Simulation summary

Within LDA against the same mixture relaxed again, BaZnOTe (space group No. 186) (compare: mixture) is found to have a formation energy with respect to competing phases (LDA) of -24 meV atom⁻¹. Within LDA against the same mixture relaxed again, CaHgO2 (space group No. 166) (compare: mixture) is found to have a formation energy with respect to competing phases (LDA) of -95 meV atom⁻¹. Within LDA against the same mixture relaxed again, layered perovskite Ca3Ti2O7 (compare: mixture) is found to have a formation energy with respect to competing phases (LDA) of -9 meV atom⁻¹. TmZnSn2 (space group No. 129) (compare: mixture) was studied in LDA against the same mixture relaxed again, where its formation energy with respect to competing phases (LDA) equals -23 meV atom⁻¹.